Simulation summary

At the DFT-r2SCAN level, Co₂AgZn₃ (Cmmm) shows an orbital-resolved DOS at EF for Co 3d (eV⁻¹ per Co atom) of 0.28, an orbital-resolved DOS at EF for Ag 4d (eV⁻¹ per Ag atom) of 0.034 and an orbital-resolved DOS at EF for Zn 3d (eV⁻¹ per Zn atom) of 0.006.
According to DFT-r2SCAN, TiTaInC (P-3m1) has a calculated bandgap energy of 0.00 eV.
At the r2SCAN+rVV10 level, K₃NpPu₃S₈ (R-3m) shows an average electron effective mass of 3.70 m_e.
At the DFT-HSE06 level, K2Sr3Si3O10 (C2/c) shows a calculated minimum direct band gap of 6.33 eV and a calculated Eg (with SOC) of 6.33 eV.
According to DFT-r2SCAN, Ba₂RhPt₃In₄ (P-4m2) has a D(EF) with spin-orbit interaction of 0.55 per eV per atom.
According to r2SCAN+rVV10, Tl₃AlCl₆ (Cmc2₁) has a Tl 6s electron count per atom (filled states) of 1.9, a VBM-referenced center of mass of the occupied Tl 6s partial DOS of -2.87 eV, a Tl 6p electron count per atom (filled states) of 0.7, an Al 3p electron count per atom (filled states) of 1.5, a Cl 3p electron count per atom (filled states) of 5.4 and a VBM-referenced center of mass of the occupied Cl 3p partial DOS of -2.22 eV.
At the DFT-r2SCAN level, Sr₂Pd₄CuAs₃ (P-4m2) shows a ratio of absorption cross-section to particle volume for a small sphere suspended in water at wavelengths of 400 to 700 nm of 26 μm²/μm³ and a ratio of absorption cross-section to particle volume for a small sphere suspended in water at wavelengths of 700 to 1350 nm of 9.3 μm²/μm³.
According to DFT-r2SCAN, Hg₂MoO₃(SeO₃) (Pbcm) has an E_hull of 0.0 meV atom⁻¹, a cohesive energy Ec of 3.82 eV per atom, a D_calc of 7.07 g/cc and a ΔHf (incl. SOC) of -1.203 eV per atom.